{"formula": "bare W(110) surface", "case": "reaction ZrCp(NMe2)3 → C11H22N3Zr* + H* (by C-H scission; ZrCp(NMe2)3 = (cyclopentadienyl)tris(dimethylamido)zirconium) at a full inhibitor layer of aniline (bound by aniline → C6H6N* + ½ H2; 2.7 per nm²), less one molecule per cell,, A = 1.48 nm² per cell", "xc": "r²SCAN+rVV10", "d_TS(C–H), reacting atoms [Å]": 1.57, "d_TS(H–W), reacting atoms [Å]": 2.22, "d_TS(C–W), reacting atoms [Å]": 2.37}
{"formula": "bare Ru(0001)", "case": "reaction Ru(EtCp)2 → C14H17Ru* + H* (by C-H scission; Ru(EtCp)2 = bis(ethylcyclopentadienyl)ruthenium) at a full inhibitor layer of benzoic acid (bound by PhCOOH → C7H5O2* + ½ H2; 1.9 per nm²), less one molecule per cell,, 1.57 nm² cell", "xc": "r²SCAN+rVV10", "remark": "an unconfirmed saddle; the inhibitors move aside, over an unknown barrier", "d_TS(C–H), reacting atoms [Å]": 1.43, "d_TS(H–Ru), reacting atoms [Å]": 1.72, "d_TS(C–Ru), reacting atoms [Å]": 2.09}
{"formula": "bare Cu(100) surface", "case": "reaction Ru(EtCp)2 → C14H17Ru* + H* (by C-H scission; Ru(EtCp)2 = bis(ethylcyclopentadienyl)ruthenium) at a full inhibitor layer of (dimethylamino)trimethylsilane (bound by SiMe3(NMe2) → SiC5H14N* + ½ H2; 2.0 per nm²), less one molecule per cell,, A = 1.01 nm² per cell", "xc": "r²SCAN+rVV10", "d_TS(C–H), reacting atoms [Å]": 1.67, "d_TS(H–Cu), reacting atoms [Å]": 1.74, "d_TS(C–Cu), reacting atoms [Å]": 3.16}